Calculated properties

Crystal  Case  Method  Remark  Result
gaseous AlMe3(thf)  name: trimethyl(tetrahydrofuran)aluminium  binary-encounter-Bethe (BEB) theory on G0W0 levels//ωB97X-D3(BJ)  not checked against measurements  electron-impact ionization rate coefficient (Maxwellian electrons, kT = 2 eV) 6.8e-16 m³/s; electron-impact ionization rate coefficient (Maxwellian electrons, kT = 3 eV) 5.4e-15 m³/s; electron-impact ionization rate coefficient (Maxwellian electrons, kT = 5 eV) 3.5e-14 m³/s; electron-impact ionization rate coefficient (Maxwellian electrons, kT = 10 eV) 1.8e-13 m³/s
gaseous Hf(MeCp)(NMe2)3  name: tris(dimethylamido)(methylcyclopentadienyl)hafnium  binary-encounter-Bethe (BEB) theory on G0W0 levels//ωB97X-D3(BJ)  not checked against measurements  electron-impact ionization rate coefficient (Maxwellian electrons, kT = 2 eV) 2.3e-15 m³/s; electron-impact ionization rate coefficient (Maxwellian electrons, kT = 3 eV) 1.4e-14 m³/s; electron-impact ionization rate coefficient (Maxwellian electrons, kT = 5 eV) 7.5e-14 m³/s; electron-impact ionization rate coefficient (Maxwellian electrons, kT = 10 eV) 3.5e-13 m³/s
gaseous Sb(NEtMe)2(OH)  name: bis(ethylmethylamido)(hydroxo)antimony  binary-encounter-Bethe (BEB) theory on Hartree-Fock orbitals with an ωB97M-V threshold  not checked against measurements  electron-impact ionization rate coefficient (Maxwellian electrons, kT = 2 eV) 7.9e-16 m³/s; electron-impact ionization rate coefficient (Maxwellian electrons, kT = 3 eV) 5.4e-15 m³/s; electron-impact ionization rate coefficient (Maxwellian electrons, kT = 5 eV) 3.3e-14 m³/s; electron-impact ionization rate coefficient (Maxwellian electrons, kT = 10 eV) 1.7e-13 m³/s
gaseous Cr(OH)  name: hydroxochromium  binary-encounter-Bethe (BEB) theory on G0W0 levels//ωB97X-D3(BJ)  not checked against measurements  electron-impact ionization rate coefficient (Maxwellian electrons, kT = 2 eV) 5e-16 m³/s; electron-impact ionization rate coefficient (Maxwellian electrons, kT = 3 eV) 2.9e-15 m³/s; electron-impact ionization rate coefficient (Maxwellian electrons, kT = 5 eV) 1.4e-14 m³/s; electron-impact ionization rate coefficient (Maxwellian electrons, kT = 10 eV) 5.7e-14 m³/s
gaseous CoCp(CO)(NMe3)  name: carbonyl(cyclopentadienyl)(trimethylamine)cobalt  binary-encounter-Bethe (BEB) theory on G0W0 levels//ωB97X-D3(BJ)  not checked against measurements; a ground state's spin is unsure  electron-impact ionization rate coefficient (Maxwellian electrons, kT = 2 eV) 1.6e-15 m³/s; electron-impact ionization rate coefficient (Maxwellian electrons, kT = 3 eV) 8.9e-15 m³/s; electron-impact ionization rate coefficient (Maxwellian electrons, kT = 5 eV) 4.6e-14 m³/s; electron-impact ionization rate coefficient (Maxwellian electrons, kT = 10 eV) 2.2e-13 m³/s
gaseous C2H6  name: ethane  binary-encounter-Bethe (BEB) theory on G0W0 levels//ωB97X-D3(BJ)  not checked against measurements  electron-impact ionization rate coefficient (Maxwellian electrons, kT = 2 eV) 6.2e-17 m³/s; electron-impact ionization rate coefficient (Maxwellian electrons, kT = 3 eV) 7.5e-16 m³/s; electron-impact ionization rate coefficient (Maxwellian electrons, kT = 5 eV) 6.5e-15 m³/s; electron-impact ionization rate coefficient (Maxwellian electrons, kT = 10 eV) 4e-14 m³/s
gaseous AlCl2(NiPr2)  name: dichloro(diisopropylamido)aluminium  binary-encounter-Bethe (BEB) theory on G0W0 levels//ωB97X-D3(BJ)  not checked against measurements  electron-impact ionization rate coefficient (Maxwellian electrons, kT = 2 eV) 5.7e-16 m³/s; electron-impact ionization rate coefficient (Maxwellian electrons, kT = 3 eV) 5.1e-15 m³/s; electron-impact ionization rate coefficient (Maxwellian electrons, kT = 5 eV) 3.6e-14 m³/s; electron-impact ionization rate coefficient (Maxwellian electrons, kT = 10 eV) 2e-13 m³/s
gaseous GaMe2(nBu)  name: butyldimethylgallium  binary-encounter-Bethe (BEB) theory on G0W0 levels//ωB97X-D3(BJ)  not checked against measurements  electron-impact ionization rate coefficient (Maxwellian electrons, kT = 2 eV) 5.2e-16 m³/s; electron-impact ionization rate coefficient (Maxwellian electrons, kT = 3 eV) 4.3e-15 m³/s; electron-impact ionization rate coefficient (Maxwellian electrons, kT = 5 eV) 2.9e-14 m³/s; electron-impact ionization rate coefficient (Maxwellian electrons, kT = 10 eV) 1.5e-13 m³/s
gaseous SbOF  name: fluorooxoantimony  binary-encounter-Bethe (BEB) theory on G0W0 levels//ωB97X-D3(BJ)  not checked against measurements  electron-impact ionization rate coefficient (Maxwellian electrons, kT = 2 eV) 1.1e-16 m³/s; electron-impact ionization rate coefficient (Maxwellian electrons, kT = 3 eV) 1.1e-15 m³/s; electron-impact ionization rate coefficient (Maxwellian electrons, kT = 5 eV) 7.8e-15 m³/s; electron-impact ionization rate coefficient (Maxwellian electrons, kT = 10 eV) 4.3e-14 m³/s
gaseous [CuF]2  name: copper monofluoride dimer  binary-encounter-Bethe (BEB) theory on G0W0 levels//ωB97X-D3(BJ)  not checked against measurements  electron-impact ionization rate coefficient (Maxwellian electrons, kT = 2 eV) 2.2e-16 m³/s; electron-impact ionization rate coefficient (Maxwellian electrons, kT = 3 eV) 1.8e-15 m³/s; electron-impact ionization rate coefficient (Maxwellian electrons, kT = 5 eV) 1.1e-14 m³/s; electron-impact ionization rate coefficient (Maxwellian electrons, kT = 10 eV) 6e-14 m³/s
gaseous C2HF5  name: pentafluoroethane  binary-encounter-Bethe (BEB) theory on G0W0 levels//ωB97X-D3(BJ)  not checked against measurements  electron-impact ionization rate coefficient (Maxwellian electrons, kT = 2 eV) 1.6e-17 m³/s; electron-impact ionization rate coefficient (Maxwellian electrons, kT = 3 eV) 2.9e-16 m³/s; electron-impact ionization rate coefficient (Maxwellian electrons, kT = 5 eV) 3.8e-15 m³/s; electron-impact ionization rate coefficient (Maxwellian electrons, kT = 10 eV) 3.3e-14 m³/s
gaseous HfCl2(OH)2  name: dichlorodihydroxohafnium  binary-encounter-Bethe (BEB) theory on G0W0 levels//ωB97X-D3(BJ)  not checked against measurements  electron-impact ionization rate coefficient (Maxwellian electrons, kT = 2 eV) 2.5e-16 m³/s; electron-impact ionization rate coefficient (Maxwellian electrons, kT = 3 eV) 2.5e-15 m³/s; electron-impact ionization rate coefficient (Maxwellian electrons, kT = 5 eV) 1.8e-14 m³/s; electron-impact ionization rate coefficient (Maxwellian electrons, kT = 10 eV) 1e-13 m³/s
gaseous SiMe3(dmae)  name: (2-dimethylaminoethoxy)trimethylsilane  binary-encounter-Bethe (BEB) theory on G0W0 levels//ωB97X-D3(BJ)  not checked against measurements  electron-impact ionization rate coefficient (Maxwellian electrons, kT = 2 eV) 6.4e-16 m³/s; electron-impact ionization rate coefficient (Maxwellian electrons, kT = 3 eV) 5.3e-15 m³/s; electron-impact ionization rate coefficient (Maxwellian electrons, kT = 5 eV) 3.6e-14 m³/s; electron-impact ionization rate coefficient (Maxwellian electrons, kT = 10 eV) 1.9e-13 m³/s
gaseous GeMe(OH)3  name: trihydroxy(methyl)germane  binary-encounter-Bethe (BEB) theory on G0W0 levels//ωB97X-D3(BJ)  not checked against measurements  electron-impact ionization rate coefficient (Maxwellian electrons, kT = 2 eV) 1.3e-16 m³/s; electron-impact ionization rate coefficient (Maxwellian electrons, kT = 3 eV) 1.5e-15 m³/s; electron-impact ionization rate coefficient (Maxwellian electrons, kT = 5 eV) 1.2e-14 m³/s; electron-impact ionization rate coefficient (Maxwellian electrons, kT = 10 eV) 7.1e-14 m³/s
gaseous Ru(chd)(CO)  name: carbonyl(1,3-cyclohexadiene)ruthenium  binary-encounter-Bethe (BEB) theory on G0W0 levels//ωB97X-D3(BJ)  not checked against measurements  electron-impact ionization rate coefficient (Maxwellian electrons, kT = 2 eV) 1.6e-15 m³/s; electron-impact ionization rate coefficient (Maxwellian electrons, kT = 3 eV) 9.2e-15 m³/s; electron-impact ionization rate coefficient (Maxwellian electrons, kT = 5 eV) 4.7e-14 m³/s; electron-impact ionization rate coefficient (Maxwellian electrons, kT = 10 eV) 2.1e-13 m³/s
gaseous ZrO(OH)2  name: dihydroxooxozirconium  binary-encounter-Bethe (BEB) theory on Hartree-Fock orbitals with an ωB97M-V threshold  not checked against measurements  electron-impact ionization rate coefficient (Maxwellian electrons, kT = 2 eV) 1.3e-16 m³/s; electron-impact ionization rate coefficient (Maxwellian electrons, kT = 3 eV) 1.3e-15 m³/s; electron-impact ionization rate coefficient (Maxwellian electrons, kT = 5 eV) 9.7e-15 m³/s